First-principles data

formula  symmetry  method  result
Br2HIn  No. 194  r2SCAN+rVV10  theoretical E_gap 0.70 eV
AlO6Sc3  No. 164  HSE06  enthalpy of formation -3.30 eV atom⁻¹